First-principles data

compound & symmetry & method & ΔE$_f$ [eV per atom] \\
\hline
Tl$_3$IBr$_4$ & Pmmn & r²SCAN+rVV10 & -0.6 \\
PaIrAl & P-62m & r²SCAN & -1.0 \\
LiRaYO3 & Cmcm & r²SCAN & -3.0 \\
Y$_2$Bi & P4/nmm & r²SCAN+rVV10 & -0.8 \\
Cs$_2$Cu$_3$FeF$_{12}$ & P1 & r²SCAN+U & -2.3 \\
Hf$_3$Ni$_4$As$_4$ & I-42m & r²SCAN & -0.8 \\
K$_2$HoPuO$_6$ & Fm-3m & r²SCAN & -2.8 \\
Hf$_{15}$Zr & P-6m2 & r²SCAN & 0.0 \\